Calculated properties

Task: estimate the ωB97X-D3(BJ) result for gaseous SnHCl3⁻ (doublet, anion of: trichlorohydridotin).
Answer: maximum Cl–Sn–H valence angle 96 deg